Computed values

Tm4O5Te in P-3m1 by HSE06 (remark: 4f levels left out) => theoretical min. direct gap 1.17 eV